Relaxed structures from a DFT study of these cases:
- S on Si's site with added H near the interface of pseudomorphic Si0.75Ge0.25 on Si(001)
- S on Si's site near the interface of pseudomorphic Si0.75Ge0.25 on Si(001)

They can include metastable forms and reference structures, such as a clean host or a free molecule. Learned potentials proposed many of the starting structures, and made any amorphous part.

A periodic cell (Ge30HSSi209, charge +1), relaxed in HSE06:
241
Lattice="12.174 0 0 0 12.174 0 0 0 32.9198" pbc="T T T"
Si 7.922 0.584 0.681
Si 11.569 1.843 0.686
Si 3.042 3.017 0.704
Si 6.683 4.274 0.683
Ge 10.347 5.461 0.71
Si 1.832 6.668 0.697
Si 5.473 7.911 0.696
Ge 9.126 9.121 0.704
Ge 0.636 10.293 0.68
Si 4.278 11.549 0.703
Si 2.409 4.835 2.05
Si 6.111 6.096 2.045
Ge 0.022 0.01 2.076
Si 3.671 1.197 2.066
Ge 7.315 2.428 2.075
Si 10.973 3.616 2.101
Si 9.757 7.296 2.113
Si 1.233 8.459 2.094
Si 4.862 9.72 2.074
Si 8.48 10.961 2.08
Si 1.881 0.584 3.449
Ge 4.254 5.475 3.426
Si 7.918 6.691 3.426
Si 3.045 9.106 3.446
Si 6.676 10.329 3.445
Si 5.476 1.772 3.452
Si 9.17 3.004 3.472
Si 0.609 4.259 3.45
Si 11.589 7.875 3.469
Ge 10.32 11.543 3.488
Ge 1.23 2.411 4.843
Ge 8.543 4.859 4.842
Si 0.013 6.061 4.849
Si 3.616 7.296 4.829
Si 7.302 8.495 4.778
Si 10.989 9.686 4.828
Si 2.47 10.937 4.8
Si 6.094 12.146 4.824
Si 9.729 1.212 4.885
Ge 4.875 3.603 4.865
Si 7.893 0.595 6.209
Si 11.562 1.789 6.236
Si 6.718 4.223 6.247
Si 10.393 5.442 6.241
Si 1.832 6.66 6.218
Ge 5.487 7.855 6.191
Ge 9.142 9.055 6.193
Ge 0.642 10.338 6.226
Si 4.263 11.567 6.17
Si 3.038 3.024 6.275
Si 0.008 0.004 7.632
Si 3.645 1.167 7.573
Si 7.318 2.4 7.587
Si 11.002 3.612 7.591
Si 2.437 4.858 7.617
Si 6.09 6.023 7.608
Si 9.731 7.227 7.61
Si 1.233 8.467 7.595
Ge 4.891 9.751 7.591
Ge 8.539 10.935 7.624
Si 5.475 1.767 8.901
Si 9.183 2.96 8.917
Si 1.838 0.609 8.978
Si 0.623 4.246 8.992
Si 4.283 5.401 8.976
Si 7.915 6.596 8.959
Ge 11.562 7.895 8.998
Ge 3.037 9.117 9.025
Si 6.704 10.299 9.02
Si 10.388 11.547 9.014
Si 8.56 4.757 10.248
Si 4.857 3.536 10.281
Si 9.751 1.184 10.353
Si 1.267 2.441 10.353
Si 0.021 6.056 10.379
Ge 3.672 7.202 10.441
Ge 7.336 8.43 10.406
Si 10.962 9.742 10.406
Si 2.374 10.975 10.376
Ge 6.125 12.171 10.367
Si 6.767 4.018 11.512
Ge 11.601 1.79 11.737
Si 3.066 3.064 11.74
Ge 10.307 5.473 11.717
Ge 4.199 11.643 11.749
Si 7.972 0.584 11.771
Si 1.784 6.686 11.8
Si 5.45 7.994 11.84
Si 9.146 9.156 11.781
Si 0.6 10.345 11.773
H 6.38 5.219 12.263
Si 7.354 2.407 13.096
Si 2.485 4.893 13.122
Si 9.655 7.312 13.11
Si 1.201 8.532 13.137
Si 3.6 1.281 13.157
Ge 10.991 3.661 13.174
Ge 4.827 9.822 13.214
Si 8.534 10.956 13.159
Si 0.009 12.138 13.167
S 5.862 6.753 13.72
Si 1.821 0.594 14.524
Ge 5.49 1.856 14.507
Si 9.1 3.087 14.514
Si 0.684 4.283 14.531
Ge 11.502 7.946 14.527
Si 10.348 11.572 14.523
Si 2.976 9.133 14.572
Si 6.724 10.397 14.565
Si 4.172 5.558 14.655
Si 7.93 6.82 14.653
Si 6.081 0.018 15.937
Ge 9.71 1.246 15.913
Ge 1.228 2.436 15.927
Si 4.906 3.706 15.919
Si 8.475 4.885 15.9
Ge 0.008 6.088 15.939
Si 10.932 9.797 15.939
Si 2.416 10.974 15.921
Si 3.586 7.37 16.003
Si 7.319 8.626 15.998
Si 7.876 0.628 17.318
Si 11.546 1.859 17.32
Si 3.075 3.096 17.292
Si 6.69 4.304 17.313
Si 10.298 5.498 17.286
Si 5.468 7.956 17.306
Si 9.144 9.198 17.343
Si 0.592 10.387 17.291
Si 4.246 11.585 17.279
Si 1.803 6.743 17.372
Si 3.661 1.25 18.643
Si 12.161 0.031 18.664
Si 7.292 2.465 18.664
Si 10.926 3.684 18.661
Si 2.434 4.895 18.676
Si 6.076 6.129 18.667
Si 9.728 7.333 18.659
Si 1.188 8.579 18.687
Si 4.855 9.777 18.666
Si 8.512 11.005 18.696
Si 1.825 0.643 20.005
Si 5.471 1.85 20.023
Si 9.116 3.066 20.029
Si 0.592 4.287 20.014
Si 4.257 5.505 20.03
Si 7.906 6.726 20.024
Si 11.545 7.94 20.033
Si 3.032 9.165 20.028
Si 6.682 10.374 20.032
Si 10.345 11.601 20.039
Si 6.079 0.026 21.387
Si 9.732 1.247 21.393
Si 1.205 2.459 21.372
Si 4.863 3.675 21.383
Si 8.511 4.895 21.381
Si 12.168 6.111 21.381
Si 3.643 7.333 21.382
Si 7.294 8.546 21.387
Si 10.939 9.765 21.39
Si 2.429 10.994 21.378
Si 7.907 0.626 22.745
Si 11.562 1.848 22.743
Si 3.032 3.065 22.734
Si 6.69 4.279 22.742
Si 10.343 5.496 22.737
Si 1.82 6.716 22.74
Si 5.47 7.932 22.742
Si 9.119 9.151 22.748
Si 0.603 10.371 22.735
Si 4.253 11.59 22.742
Si 12.167 0.018 24.099
Si 3.643 1.239 24.097
Si 7.299 2.451 24.1
Si 10.953 3.672 24.1
Si 2.428 4.887 24.096
Si 6.08 6.103 24.099
Si 9.734 7.319 24.098
Si 1.212 8.543 24.095
Si 4.863 9.759 24.097
Si 8.513 10.975 24.105
Si 1.82 0.623 25.456
Si 5.472 1.838 25.454
Si 9.128 3.053 25.456
Si 0.606 4.276 25.457
Si 4.256 5.488 25.454
Si 7.911 6.704 25.455
Si 11.562 7.926 25.454
Si 3.039 9.144 25.453
Si 6.688 10.359 25.459
Si 10.344 11.578 25.459
Si 6.079 0.01 26.814
Si 9.736 1.228 26.818
Si 1.214 2.447 26.815
Si 4.866 3.661 26.812
Si 8.516 4.875 26.815
Si 12.17 6.099 26.815
Si 3.648 7.314 26.808
Si 7.303 8.529 26.812
Si 10.954 9.749 26.814
Si 2.432 10.969 26.812
Si 7.907 0.612 28.171
Si 11.565 1.833 28.175
Si 3.044 3.048 28.172
Si 6.691 4.26 28.172
Si 10.344 5.477 28.17
Si 1.827 6.702 28.169
Si 5.478 7.912 28.164
Si 9.129 9.135 28.171
Si 0.61 10.352 28.169
Si 4.256 11.57 28.174
Si 0.005 0.003 29.527
Si 3.652 1.222 29.534
Si 7.298 2.432 29.533
Si 10.955 3.654 29.537
Si 2.436 4.874 29.527
Si 6.078 6.084 29.526
Si 9.733 7.301 29.524
Si 1.221 8.526 29.528
Si 4.873 9.736 29.52
Si 8.521 10.96 29.53
Si 1.83 0.605 30.891
Si 5.476 1.821 30.9
Si 9.126 3.034 30.89
Si 0.617 4.259 30.887
Si 4.257 5.474 30.894
Si 7.904 6.69 30.879
Si 11.565 7.902 30.872
Si 3.057 9.12 30.883
Si 6.694 10.343 30.883
Si 10.353 11.569 30.881
Si 1.222 2.431 32.249
Si 8.495 4.859 32.233
Si 0.02 6.088 32.238
Si 7.277 8.507 32.234
Si 10.956 9.728 32.212
Si 2.479 10.953 32.232
Si 9.746 1.212 32.255
Si 4.858 3.646 32.259
Si 3.651 7.296 32.259
Si 6.093 12.162 32.252

A periodic cell (Ge30HSSi209, net moment 1 μB), relaxed in HSE06:
241
Lattice="12.174 0 0 0 12.174 0 0 0 32.9198" pbc="T T T"
Si 7.912 0.604 0.677
Si 11.563 1.857 0.683
Si 3.038 3.033 0.704
Si 6.679 4.291 0.683
Ge 10.342 5.476 0.708
Si 1.828 6.682 0.699
Si 5.469 7.929 0.7
Ge 9.119 9.138 0.706
Ge 0.63 10.308 0.681
Si 4.27 11.567 0.707
Si 6.103 6.111 2.047
Ge 0.01 0.026 2.075
Si 3.658 1.215 2.071
Ge 7.308 2.446 2.075
Si 10.964 3.631 2.097
Si 2.402 4.849 2.052
Si 9.745 7.31 2.111
Si 1.224 8.474 2.095
Si 4.852 9.74 2.079
Si 8.462 10.983 2.074
Si 0.597 4.273 3.446
Ge 4.244 5.495 3.43
Si 7.907 6.71 3.429
Si 3.031 9.129 3.448
Si 1.862 0.607 3.454
Si 5.466 1.796 3.452
Si 9.161 3.026 3.473
Si 11.574 7.893 3.465
Si 6.665 10.354 3.451
Ge 10.296 11.575 3.479
Si 6.084 0.003 4.829
Ge 8.527 4.877 4.847
Si 12.169 6.073 4.84
Si 3.6 7.318 4.83
Si 7.287 8.516 4.779
Si 10.956 9.714 4.804
Si 2.454 10.962 4.803
Si 9.715 1.24 4.892
Ge 1.199 2.429 4.855
Ge 4.86 3.622 4.869
Si 7.883 0.634 6.22
Si 10.381 5.46 6.241
Si 1.807 6.68 6.207
Ge 5.471 7.88 6.194
Ge 9.128 9.08 6.188
Ge 0.594 10.378 6.195
Si 4.25 11.598 6.17
Si 11.529 1.823 6.268
Si 3.016 3.041 6.27
Si 6.701 4.244 6.255
Si 1.166 8.504 7.541
Si 12.161 0.025 7.643
Si 3.626 1.194 7.579
Si 7.296 2.431 7.613
Si 10.951 3.648 7.633
Si 2.408 4.872 7.603
Si 6.065 6.044 7.611
Si 9.721 7.247 7.598
Ge 4.875 9.784 7.59
Ge 8.529 10.964 7.615
Si 5.45 1.795 8.922
Si 7.902 6.644 8.941
Ge 2.953 9.173 8.94
Si 1.825 0.628 8.988
Si 9.118 3.03 8.993
Si 0.603 4.269 9
Si 4.239 5.432 8.962
Ge 11.54 7.919 8.997
Si 6.702 10.336 9.015
Si 10.364 11.577 9.027
Si 4.818 3.572 10.291
Si 8.499 4.868 10.335
Ge 3.575 7.289 10.316
Ge 6.114 0.019 10.38
Si 9.724 1.219 10.37
Si 1.246 2.453 10.354
Si 0.01 6.08 10.384
Ge 7.341 8.47 10.384
Si 10.947 9.765 10.415
Si 2.371 10.983 10.372
Si 6.651 4.181 11.587
Ge 11.585 1.801 11.747
Si 5.424 7.854 11.666
Si 7.936 0.674 11.793
Si 3.045 3.029 11.753
Ge 10.309 5.529 11.756
Si 1.799 6.67 11.79
Si 9.141 9.178 11.802
Si 0.607 10.342 11.774
Ge 4.238 11.52 11.771
S 5.439 5.804 12.581
Si 3.616 1.209 13.146
Si 7.297 2.515 13.14
Si 2.39 4.833 13.143
Si 1.271 8.533 13.129
Ge 10.93 3.661 13.18
Si 9.754 7.378 13.172
Ge 4.927 9.636 13.212
Si 8.533 11.008 13.16
Si 0.016 12.139 13.167
H 6.923 6.439 13.994
Si 1.833 0.574 14.525
Ge 5.469 1.837 14.53
Si 0.616 4.252 14.531
Ge 11.606 7.975 14.534
Si 10.363 11.574 14.529
Si 9.078 3.109 14.555
Si 4.104 5.447 14.599
Si 3.039 9.112 14.567
Si 6.767 10.36 14.573
Si 8.127 6.814 14.748
Ge 9.725 1.246 15.916
Ge 1.247 2.426 15.923
Si 4.905 3.699 15.925
Ge 0.051 6.085 15.945
Si 3.689 7.321 15.929
Si 10.972 9.8 15.945
Si 2.452 10.953 15.912
Si 6.098 12.163 15.928
Si 8.591 4.901 15.992
Si 7.389 8.611 16.014
Si 7.893 0.613 17.315
Si 11.575 1.844 17.326
Si 3.1 3.073 17.298
Si 6.727 4.302 17.293
Si 1.895 6.717 17.325
Si 5.522 7.941 17.285
Si 0.633 10.376 17.294
Si 4.27 11.57 17.281
Si 10.392 5.476 17.359
Si 9.192 9.197 17.361
Si 0.019 0.016 18.669
Si 3.679 1.229 18.651
Si 7.311 2.46 18.653
Si 10.992 3.657 18.702
Si 2.473 4.881 18.67
Si 6.109 6.115 18.66
Si 9.771 7.327 18.679
Si 1.236 8.546 18.661
Si 4.881 9.753 18.652
Si 8.546 11.001 18.704
Si 1.85 0.63 20.017
Si 5.495 1.841 20.021
Si 9.141 3.055 20.026
Si 0.648 4.275 20.038
Si 4.29 5.497 20.028
Si 7.933 6.719 20.023
Si 11.593 7.934 20.033
Si 3.06 9.152 20.021
Si 6.705 10.361 20.024
Si 10.375 11.597 20.046
Si 6.102 0.015 21.381
Si 9.757 1.242 21.397
Si 1.245 2.447 21.39
Si 4.89 3.666 21.382
Si 8.536 4.886 21.379
Si 0.025 6.104 21.386
Si 3.668 7.323 21.379
Si 7.316 8.538 21.385
Si 10.972 9.756 21.39
Si 2.451 10.976 21.379
Si 7.928 0.619 22.743
Si 11.586 1.848 22.747
Si 3.066 3.059 22.745
Si 6.714 4.273 22.741
Si 10.366 5.493 22.736
Si 1.846 6.713 22.744
Si 5.491 7.927 22.741
Si 9.143 9.146 22.743
Si 0.626 10.366 22.741
Si 4.275 11.583 22.739
Si 0.012 0.016 24.1
Si 3.667 1.231 24.102
Si 7.318 2.445 24.099
Si 10.971 3.671 24.103
Si 2.449 4.884 24.1
Si 6.099 6.099 24.097
Si 9.752 7.316 24.096
Si 1.231 8.538 24.1
Si 4.881 9.754 24.097
Si 8.532 10.969 24.103
Si 1.837 0.624 25.457
Si 5.492 1.836 25.458
Si 9.143 3.053 25.456
Si 0.622 4.278 25.459
Si 4.274 5.49 25.457
Si 7.926 6.704 25.454
Si 11.576 7.925 25.455
Si 3.055 9.146 25.456
Si 6.704 10.358 25.458
Si 10.36 11.578 25.459
Si 6.093 0.008 26.816
Si 9.748 1.228 26.818
Si 1.226 2.449 26.816
Si 4.878 3.661 26.813
Si 8.527 4.875 26.814
Si 0.008 6.1 26.817
Si 3.661 7.316 26.81
Si 7.314 8.529 26.812
Si 10.965 9.749 26.815
Si 2.443 10.97 26.814
Si 7.917 0.616 28.172
Si 11.574 1.838 28.175
Si 3.053 3.055 28.172
Si 6.7 4.266 28.173
Si 10.352 5.483 28.171
Si 1.836 6.709 28.171
Si 5.487 7.918 28.166
Si 9.137 9.14 28.172
Si 0.618 10.358 28.17
Si 4.266 11.576 28.175
Si 0.009 0.009 29.528
Si 3.656 1.229 29.534
Si 7.303 2.438 29.533
Si 10.96 3.66 29.537
Si 2.442 4.881 29.528
Si 6.083 6.09 29.527
Si 9.737 7.307 29.524
Si 1.226 8.532 29.53
Si 4.877 9.742 29.521
Si 8.525 10.965 29.531
Si 1.832 0.615 30.891
Si 5.477 1.833 30.899
Si 9.127 3.044 30.889
Si 0.62 4.27 30.887
Si 4.26 5.486 30.896
Si 7.905 6.702 30.88
Si 11.567 7.912 30.873
Si 3.059 9.13 30.886
Si 6.694 10.355 30.884
Si 10.355 11.579 30.881
Si 1.221 2.442 32.249
Si 8.493 4.87 32.232
Si 0.019 6.099 32.239
Si 7.273 8.519 32.236
Si 10.953 9.738 32.213
Si 2.476 10.964 32.234
Si 6.085 0.001 32.251
Si 9.743 1.222 32.253
Si 4.857 3.658 32.26
Si 3.65 7.308 32.263

A periodic cell (Ge30HSSi209, net moment 1 μB), relaxed in HSE06:
241
Lattice="12.174 0 0 0 12.174 0 0 0 32.9198" pbc="T T T"
Si 7.918 0.588 0.68
Si 11.567 1.845 0.685
Si 3.04 3.02 0.704
Si 6.681 4.277 0.683
Ge 10.345 5.464 0.709
Si 1.831 6.671 0.697
Si 5.471 7.914 0.697
Ge 9.124 9.124 0.705
Ge 0.634 10.296 0.681
Si 4.276 11.552 0.704
Si 6.108 6.098 2.046
Ge 0.018 0.013 2.077
Si 3.667 1.2 2.067
Ge 7.313 2.431 2.076
Si 10.971 3.62 2.099
Si 2.407 4.838 2.05
Si 9.754 7.299 2.114
Si 1.23 8.461 2.095
Si 4.859 9.723 2.075
Si 8.475 10.966 2.078
Ge 4.251 5.479 3.428
Si 7.914 6.695 3.427
Si 3.041 9.11 3.448
Si 6.673 10.333 3.447
Si 1.877 0.589 3.451
Si 5.473 1.777 3.453
Si 9.168 3.009 3.471
Si 0.606 4.263 3.451
Si 11.586 7.879 3.47
Ge 10.313 11.549 3.487
Ge 1.226 2.415 4.846
Ge 8.539 4.863 4.843
Si 3.612 7.3 4.832
Si 7.298 8.499 4.779
Si 10.98 9.692 4.825
Si 2.467 10.942 4.802
Si 6.091 12.15 4.825
Si 9.726 1.22 4.886
Ge 4.872 3.607 4.867
Si 0.008 6.064 4.851
Si 7.891 0.603 6.209
Si 11.557 1.795 6.241
Si 6.715 4.229 6.249
Si 10.389 5.447 6.245
Si 1.827 6.665 6.219
Ge 5.484 7.86 6.194
Ge 9.139 9.059 6.194
Ge 0.631 10.345 6.22
Si 4.26 11.571 6.173
Si 3.035 3.029 6.277
Si 0.004 0.008 7.633
Si 3.643 1.172 7.575
Si 7.314 2.406 7.59
Si 10.996 3.619 7.596
Si 2.435 4.863 7.619
Si 6.087 6.027 7.611
Si 9.724 7.231 7.614
Si 1.22 8.476 7.586
Ge 4.886 9.757 7.596
Ge 8.536 10.942 7.621
Si 5.471 1.774 8.905
Si 9.176 2.969 8.926
Si 1.836 0.613 8.981
Si 0.62 4.251 8.995
Si 4.278 5.408 8.977
Si 7.91 6.605 8.965
Ge 11.557 7.899 8.998
Ge 3.021 9.122 9.015
Si 6.705 10.304 9.022
Si 10.384 11.549 9.016
Si 4.854 3.545 10.286
Si 8.551 4.766 10.259
Ge 6.122 0.002 10.369
Si 9.748 1.187 10.355
Si 1.264 2.446 10.356
Si 0.019 6.061 10.382
Ge 3.663 7.217 10.427
Ge 7.324 8.44 10.408
Si 10.957 9.745 10.41
Si 2.374 10.977 10.376
Si 6.763 4.014 11.525
Ge 11.597 1.793 11.741
Si 3.061 3.071 11.742
Ge 10.304 5.479 11.72
Si 7.973 0.58 11.774
Si 1.788 6.687 11.795
Si 5.436 7.996 11.82
Si 9.143 9.149 11.782
Si 0.601 10.344 11.773
Ge 4.199 11.643 11.753
H 6.37 5.194 12.308
Si 7.355 2.399 13.102
Si 2.489 4.897 13.126
Si 9.653 7.31 13.122
Si 1.212 8.531 13.133
Si 3.598 1.284 13.157
Ge 10.985 3.664 13.177
Ge 4.833 9.817 13.207
Si 8.536 10.95 13.159
Si 0.01 12.137 13.166
S 5.871 6.747 13.711
Si 1.822 0.591 14.524
Ge 5.489 1.853 14.511
Si 9.099 3.083 14.519
Si 0.687 4.283 14.526
Ge 11.507 7.947 14.519
Si 10.349 11.568 14.523
Si 2.986 9.128 14.569
Si 6.727 10.387 14.566
Si 4.17 5.553 14.655
Si 7.959 6.806 14.674
Si 6.083 0.012 15.935
Ge 9.714 1.242 15.915
Ge 1.233 2.437 15.925
Si 4.904 3.709 15.914
Si 8.49 4.882 15.908
Ge 0.01 6.087 15.936
Si 10.933 9.791 15.937
Si 2.421 10.968 15.918
Si 3.589 7.363 15.997
Si 7.326 8.615 15.993
Si 7.878 0.624 17.317
Si 11.553 1.856 17.321
Si 3.083 3.092 17.29
Si 6.697 4.295 17.305
Si 10.306 5.49 17.291
Si 5.471 7.951 17.295
Si 9.145 9.194 17.34
Si 0.595 10.383 17.288
Si 4.248 11.579 17.279
Si 1.809 6.739 17.366
Si 3.664 1.245 18.644
Si 12.166 0.026 18.663
Si 7.297 2.461 18.664
Si 10.938 3.68 18.666
Si 2.439 4.891 18.672
Si 6.081 6.123 18.659
Si 9.731 7.329 18.655
Si 1.191 8.573 18.684
Si 4.858 9.769 18.662
Si 8.515 11.001 18.697
Si 1.83 0.638 20.005
Si 5.476 1.845 20.023
Si 9.122 3.062 20.028
Si 0.603 4.281 20.017
Si 4.263 5.502 20.026
Si 7.908 6.722 20.02
Si 11.547 7.936 20.03
Si 3.035 9.161 20.026
Si 6.684 10.37 20.03
Si 10.348 11.598 20.038
Si 6.082 0.021 21.385
Si 9.737 1.243 21.392
Si 1.212 2.454 21.374
Si 4.867 3.671 21.38
Si 8.515 4.891 21.378
Si 12.172 6.107 21.378
Si 3.647 7.328 21.379
Si 7.296 8.542 21.384
Si 10.942 9.761 21.388
Si 2.432 10.988 21.377
Si 7.91 0.623 22.742
Si 11.567 1.845 22.743
Si 3.038 3.061 22.734
Si 6.694 4.275 22.738
Si 10.345 5.493 22.735
Si 1.824 6.713 22.737
Si 5.472 7.929 22.739
Si 9.121 9.148 22.745
Si 0.605 10.367 22.735
Si 4.256 11.586 22.741
Si 12.17 0.015 24.098
Si 3.646 1.236 24.097
Si 7.302 2.448 24.098
Si 10.955 3.669 24.099
Si 2.431 4.884 24.095
Si 6.083 6.1 24.096
Si 9.736 7.317 24.096
Si 1.214 8.539 24.094
Si 4.865 9.755 24.096
Si 8.515 10.972 24.104
Si 1.823 0.621 25.455
Si 5.475 1.836 25.454
Si 9.129 3.051 25.455
Si 0.608 4.274 25.456
Si 4.259 5.487 25.453
Si 7.912 6.702 25.454
Si 11.563 7.923 25.453
Si 3.041 9.142 25.453
Si 6.69 10.357 25.457
Si 10.346 11.576 25.458
Si 6.081 0.008 26.813
Si 9.737 1.226 26.817
Si 1.215 2.446 26.814
Si 4.867 3.659 26.811
Si 8.517 4.873 26.813
Si 12.171 6.097 26.814
Si 3.649 7.313 26.807
Si 7.304 8.527 26.811
Si 10.955 9.747 26.813
Si 2.433 10.967 26.811
Si 7.908 0.611 28.171
Si 11.566 1.833 28.174
Si 3.045 3.048 28.171
Si 6.692 4.26 28.172
Si 10.345 5.477 28.17
Si 1.828 6.702 28.169
Si 5.478 7.912 28.164
Si 9.13 9.134 28.17
Si 0.61 10.352 28.169
Si 4.258 11.57 28.173
Si 0.005 0.003 29.527
Si 3.651 1.222 29.533
Si 7.298 2.432 29.533
Si 10.955 3.654 29.537
Si 2.436 4.874 29.526
Si 6.078 6.084 29.526
Si 9.732 7.301 29.523
Si 1.221 8.526 29.527
Si 4.872 9.735 29.52
Si 8.521 10.96 29.529
Si 1.829 0.606 30.89
Si 5.475 1.823 30.899
Si 9.125 3.035 30.89
Si 0.617 4.26 30.887
Si 4.257 5.475 30.894
Si 7.903 6.692 30.879
Si 11.565 7.903 30.872
Si 3.056 9.121 30.884
Si 6.693 10.345 30.883
Si 10.353 11.57 30.881
Si 1.221 2.432 32.249
Si 8.494 4.861 32.233
Si 0.018 6.09 32.238
Si 7.275 8.508 32.234
Si 10.954 9.729 32.212
Si 2.477 10.954 32.232
Si 9.744 1.213 32.254
Si 4.856 3.648 32.259
Si 3.65 7.298 32.26
Si 6.09 12.164 32.251
